First-principles data

We ran transition-state theory on r²SCAN+rVV10 on the etch step (*Ge)(*Si)(*SiF)SiF + HF(g) → (*Ge)(*Si)SiF2 + *SiHF (HF breaking the Si-Si dimer bond; Ge in place of one of the site's Si neighbours) on Si(100)-(2×1):F with one F on each dimer atom (periodic surface cell, 1.18 nm² in area) (remark: this method missed its lab check on barriers) and found that its log10(rate/s⁻¹) per free site, from the gas at 1 Torr and 25 °C is -15.7, its log10(rate/s⁻¹) per free site, from the gas at 1 Torr and 250 °C is -7.6, its log10(rate/s⁻¹) per free site, from the gas at 1 Torr and 600 °C is -3.2, its base-10 logarithm of the forward rate constant in s⁻¹ at 25 °C, with the adsorbed state as the initial state is -12.7, its base-10 logarithm of the forward rate constant in s⁻¹ at 250 °C, with the adsorbed state as the initial state is -1.9 and its base-10 logarithm of the forward rate constant in s⁻¹ at 600 °C, with the adsorbed state as the initial state is 3.9.
When the etch step (*O)3SiF + CH2F2(g) → (*O)2SiF2 + *OCH2F (CH2F2 breaking the Si-O back bond) on amorphous SiO2 with 4.1 OH per nm² (at the Si that starts bonded to F at 1.58, O at 1.60, O at 1.61 and O at 1.63 Å, whose 1.63 Å bond breaks, 1.45 nm² cell) is calculated with transition-state theory on r²SCAN+rVV10 (remark: this method missed its lab check on barriers; a lower path may exist; one patch of a glass that a learned potential made; one site of one small amorphous model; the reference surface relaxed to a lower form; the surface is metastable, as it has a lower form), the log10(r/s⁻¹) for barrier crossing per vacant site from the gas at 1 Torr and 25 °C is -33.6, the log10(r/s⁻¹) for barrier crossing per vacant site from the gas at 1 Torr and 250 °C is -18.3, the log10(r/s⁻¹) for barrier crossing per vacant site from the gas at 1 Torr and 600 °C is -9.9, the log10 of the forward rate constant (s⁻¹) at 25 °C, starting from the adsorbed reactant is -29.6, the log10 of the forward rate constant (s⁻¹) at 250 °C, starting from the adsorbed reactant is -11.7 and the log10 of the forward rate constant (s⁻¹) at 600 °C, starting from the adsorbed reactant is -2.1.